CaAl3(NO2)F12 (space group C2/m, #12) | HSE06 | calculated band gap: 5.59 eV
La2BeO4 (space group Pnma, #62) | HSEsol | calculated band gap: 5.14 eV